Computed values

formula	case	theory	remark	result
gas-phase dissociative electron attachment e⁻ + c-C4H2F6 → C4H2F5 (SMILES F[C]1CC(F)(F)C1(F)F) + F⁻	parent molecule: 1,1,2,2,3,3-hexafluorocyclobutane	r2SCAN-D4//ωB97X-D3(BJ)	not checked against measurements	0 K thermochemical limit for the reaction 1.60 eV
an isolated pair of neutral Be and Kr atoms	lowest electronic state found, the interaction energy over the bare nuclei's repulsion	scalar-relativistic r2SCAN	not checked against measurements	φ(r = 0.1 Å) 0.483; φ(r = 0.125 Å) 0.418; φ(r = 0.15 Å) 0.362; φ(r = 0.2 Å) 0.277; φ(r = 0.25 Å) 0.220; φ(r = 0.3 Å) 0.181
low-density amorphous structure of InGaZnO$_4$ at 4.75 grams per cubic centimetre	In atom (bonded to 5 O; 4.00 Å from the defect) at interstitial H (charge -1; as a hydroxyl; nearest metals Zn at 2.4 Å, In at 2.6 Å, In at 2.6 Å, In at 2.9 Å and Zn at 3.2 Å)	r²SCAN	such values missed their lab check, which had only other elements; a learned potential made the glass; it may ionize in a larger cell; metals trap two of the electrons, and in HSE06 such forms are almost never as stable as charge +1	¹¹⁵In NQCC (C_Q) 151 MHz; quadrupolar asymmetry parameter η$_Q$ 0.53
regular near-interface Si–Si bond in SiO$_2$/Si$_{0.5}$Ge$_{0.5}$(001) (Si$_{0.5}$Ge$_{0.5}$ pseudomorphic to Si)	1.6 Å into the Si0.5Ge0.5 from interface 1, total charge 0, reaction: Si-Si + H2 → Si-H + H-Si	RPBE + transition-state theory with a kT/h prefactor	one path at one site in one model; not checked against measurements	log10 of the ZPE-corrected reverse rate constant in s⁻¹ at 125 °C -2.5; log10 of the ZPE-corrected reverse rate constant in s⁻¹ at 400 °C 4.0